At the r2SCAN level, tetragonal Sr4Au2O [I4/mmm, #139] shows a theoretical density of 6.298 g/cm³, a mean nearest-neighbour distance of 2.773 Å, a unit cell dimension a of 4.967 Å, a lattice parameter c of 16.25 Å and a mean Sr–neighbor distance (2 nearest neighbors) of 2.737 Å.

At the r2SCAN level, tetragonal Mo2NiPd11Zn2 [I4/mmm, #139] shows a theoretical density of 11.12 g/cm³, a mean nearest-neighbour distance of 2.693 Å, a unit cell dimension a of 5.463 Å, a lattice parameter c of 15.53 Å, a mean Pd–neighbor distance (12 nearest neighbors) of 2.740 Å and a mean Ni–neighbor distance (12 nearest neighbors) of 2.694 Å.

According to PBEsol, monoclinic LiCu2SbS4 [Pc, #7] has a theoretical density of 4.056 g/cm³, a mean nearest-neighbour distance of 2.294 Å, a unit cell dimension a of 6.293 Å, a lattice parameter b of 6.610 Å, a lattice parameter c of 9.816 Å and a β angle of the conventional unit cell of 129.6 °.

According to r2SCAN, monoclinic Ca8CuNi3 [Pm, #6] has a theoretical density of 2.638 g/cm³, a mean nearest-neighbour distance of 2.741 Å, a unit cell dimension a of 6.014 Å, a lattice parameter b of 4.023 Å, a lattice parameter c of 14.58 Å and a β angle of the conventional unit cell of 90.02 °.

At the r2SCAN level, monoclinic Sr2AgCuBiAs [Cm, #8] shows a theoretical density of 6.607 g/cm³, a mean nearest-neighbour distance of 2.817 Å, a unit cell dimension a of 19.07 Å, a lattice parameter b of 4.582 Å, a lattice parameter c of 7.985 Å and a β angle of the conventional unit cell of 114.7 °.

According to r2SCAN, monoclinic Ca2LaInSe2S2 [P2/m, #10] has a theoretical density of 4.255 g/cm³, a mean nearest-neighbour distance of 2.941 Å, a unit cell dimension a of 7.273 Å, a lattice parameter b of 4.234 Å, a lattice parameter c of 7.440 Å and a β angle of the conventional unit cell of 108.7 °.

According to HSE06, monoclinic MgZn3W4O16 [C2, #5] has a theoretical density of 7.577 g/cm³, a mean nearest-neighbour distance of 1.869 Å, a unit cell dimension a of 9.403 Å, a lattice parameter b of 11.46 Å, a lattice parameter c of 6.768 Å and a β angle of the conventional unit cell of 133.3 °.

According to r2SCAN, rhombohedral Ti3Cu2AgAl9 [R3, #146] has a theoretical density of 4.059 g/cm³, a mean nearest-neighbour distance of 2.579 Å, a unit cell dimension a of 7.317 Å, a lattice parameter c of 16.45 Å, a mean Cu–neighbor distance (11 nearest neighbors) of 2.685 Å and a mean Ag–neighbor distance (11 nearest neighbors) of 2.762 Å.

According to HSE06, monoclinic Cd4TeSe2S [Cm, #8] has a theoretical density of 5.379 g/cm³, a mean nearest-neighbour distance of 2.631 Å, a unit cell dimension a of 14.29 Å, a lattice parameter b of 8.750 Å, a lattice parameter c of 10.42 Å and a β angle of the conventional unit cell of 133.3 °.

According to r2SCAN, monoclinic Ti3RhCo5Ir3 [P2/m, #10] has a theoretical density of 12.31 g/cm³, a lattice parameter b of 3.644 Å, a β angle of the conventional unit cell of 108.4 ° and a mean Ir–neighbor distance (12 nearest neighbors) of 2.610 Å.

At the HSE06 level, triclinic Co8P8Te5Se3 [P1, #1] shows a theoretical density of 6.932 g/cm³, a mean nearest-neighbour distance of 2.291 Å, a unit cell dimension a of 5.717 Å, a lattice parameter b of 5.822 Å, a lattice parameter c of 11.47 Å and a mean Se–neighbor distance (4 nearest neighbors) of 2.445 Å.

According to r2SCAN, MgZn5Ge3O12 [P1] has a theoretical density of 4.530 g/cm³, a mean nearest-neighbour distance of 1.807 Å, a unit cell dimension a of 8.813 Å, a lattice parameter b of 8.816 Å, a lattice parameter c of 8.820 Å and a mean Zn–neighbor distance (4 nearest neighbors) of 1.953 Å.